First-principles data

r2SCAN (PySCF) gives the insertion reaction AlCl + ClH₂Si–Cl → ClH₂Si–AlCl–Cl a product energy relative to separated reactants of -137.61 kJ/mol.
HSE06 (VASP, unrelaxed) gives sample 4 of Si₀.₅Ge₀.₅ contacted by amorphous Ti₀.₃₃(Si,Ge)0.67 with the Si atom at site 1 of plane 5 (adjacent to 1 Ge and 3 Si) replaced by Al a segregation energy relative to the bulk of -0.4 eV and a ΦBn shift of 1.12 eV.
HSE06 (VASP, on a learned potential's structure) predicts that Si hopping along O-Si⁴⁺-O in amorphous SiO2 with an oxygen vacancy (around 13: Si-O-Si 120° and 151°) has a formation energy (reference: atom in c-Si) of 4.63 eV, an energy after the jump minus energy before of 0.140 eV and a migration energy of 1.38 eV.
r2SCAN predicts that interstitial P in the amorphous film of an a-Ni₀.₅₀Si₀.₅₀/Si contact (site 2, 1 Ni and 6 Si neighbors, sample 3) has a volume change on adding the dopant of 11.1 Å³, a remaining energy difference once the dopant is removed of 0.00075 eV and a magnitude of the volume change remaining once the dopant is removed of 0.19 Å³.
a tunnelling model on r2SCAN (our DFT code, on VASP's structure) gives B for Si in plane 1 (site 3, with 3 Co and 2 Si as neighbours) at a contact of amorphous Co0.50Si0.50 on Si, sample 4 a log10 of the specific contact resistivity in Ω·cm² of -9.20.
HSE06+SOC gives interstitial C in the amorphous film of an a-Hf₀.₅₀Si₀.₅₀/Si contact (site 2, 3 Hf and 4 Si neighbors, sample 3) (remark: the film changed) a segregation energy relative to the bulk of -0.36 eV and a ΦBn shift of 0.189 eV.
CCSD(T) at the basis limit gives the Al(SiH₃) insertion step at the H₃Si–SiH₃ bond an insertion barrier relative to separated reactants of 34.03 kJ/mol, a product energy relative to separated reactants of -125.83 kJ/mol and an ET − ES of the attacking species of 142.10 kJ/mol.
r2SCAN gives the Σ19(331) GB of Rh decorated with N in interstice 1 an E_seg per defect of -1.02 eV, a grain boundary formation energy of 0.22 J/m², a GB excess volume of 0.625 Å and a RA of 0.632 fΩ m².
HSE06 (CP2K, on relaxed structures) predicts that the silicon hop along the CH₂–Si(IV)–O pathway, with CH₂ replacing one oxygen atom, at the interface between (001) silicon and SiO₂ (model B, around position 19, Si–O–Si angles 145° and 144°) has an energy after the jump minus energy before of 1.89 eV.
r2SCAN gives a-Ti₀.₅₀Si₀.₅₀/Si interface model 1 with Ga_Si in plane 5 (site 2, 4 Si in the first shell) a volume change on adding the dopant of -0.0319 Å³, a remaining energy difference once the dopant is removed of 0.00036 eV and a magnitude of the volume change remaining once the dopant is removed of 0.074 Å³.
HSE06 (VASP, unrelaxed, k points: 2) predicts that a-Ti₀.₅₀Si₀.₅₀/Si interface model 11 with Al_Si in plane 3 (site 1, 4 Si in the first shell) has a segregation energy relative to the bulk of -0.85 eV and a ΦBn shift of 0.374 eV.
r2SCAN (CP2K, on a learned potential's structure, mesh ang: 28, transmission mesh ang: 130) gives a (101̄3) ruthenium grain boundary (form 2) containing an interstitial carbon impurity at position 2 a RA of 0.75 fΩ m².
kinetic Monte Carlo on the mean of r2SCAN and BEEF-vdW gives oxygen on Zr(0001), after 31 L of O2 at 400 K (remark: a bulk oxide is more stable) an O coverage of 0.83 ML.
a tunnelling model on HSE06+SOC gives the arsenic impurity occupying germanium site 3 in plane 4, surrounded by 1 Ge and 3 Si, at an amorphous Ti₀.₅₀(Si,Ge)0.50 contact on Si₀.₅Ge₀.₅ (sample 2) a log10 of the specific contact resistivity in Ω·cm² of -9.40.
CCSD(T) at the basis limit gives the AlBr insertion step at the H₃Si–SnH₃ bond an insertion barrier relative to separated reactants of 81.65 kJ/mol and a product energy relative to separated reactants of -81.29 kJ/mol.
the mean of r2SCAN and BEEF-vdW gives O_ads on Mo(110) (O₂ dose 30 L, dosing temperature 450 K) an incremental adsorption energy per atom for the last O atoms of -3.62 eV and an integral adsorption energy per O atom of -3.93 eV.
r2SCAN (VASP, relaxed, arrangements: 3, force limit: 0.015, mesh: 1, spin orbit: False) gives iodine migration via Si³⁺–Si³⁺–O in a-SiO₂ with an O vacancy (entry 3, d(Si–Si) = 2.32 Å, ∠Si–O–Si = 119°) a formation energy (reference: atom in c-Si) of -1.77 eV.
r2SCAN (VASP) gives oxygen on the Ir(111)-supported Rh monolayer following 100 L O₂ exposure at 600 K an incremental adsorption energy per atom for the last O atoms of -1.69 eV and an integral adsorption energy per O atom of -1.87 eV.
HSE06+SOC predicts that the antimony interstitial at site 1 (1 Ti, 4 Ge and 5 Si neighbours) in an amorphous Ti₀.₅₀(Si,Ge)0.50 contact layer on Si₀.₅Ge₀.₅ (sample 14) has a segregation energy relative to the bulk of 1.50 eV and a ΦBn shift of 0.374 eV.
kinetic Monte Carlo on the mean of r2SCAN and BEEF-vdW predicts that oxygen on the W(110)-supported Mo monolayer following 30 L O₂ exposure at 450 K has an O coverage of 0.76 ML.
r2SCAN (VASP, relaxed, cells: 4, k points: 1) gives C for Si in plane 2 (site 1, with 2 Ge and 2 Si as neighbours) at a contact of amorphous Ti0.50(Si,Ge)0.50 on Si0.5Ge0.5, sample 17 a segregation energy relative to the bulk of -0.35 eV, a ΦBn shift of 0.043 eV and a volume change on adding the dopant of -16.0 Å³.
PET-MAD (a learned potential) gives a Σ3 twist (110) grain boundary in Cu with S in hole 1 an E_seg per defect of -0.43 eV and a GB excess volume of 0.856 Å.
LDA (VASP, on a learned potential's structure, mesh ang: 32) predicts that a Σ13(510) Cu grain boundary with C at interstitial site 2 has an E_seg per defect of -0.84 eV.
r2SCAN (CP2K, on a learned potential's structure, mesh ang: 28, transmission mesh ang: 130) predicts that a 2-fold supercell of the (101̄1) ruthenium grain boundary with boron occupying interstice 1 has a RA of 0.538 fΩ m².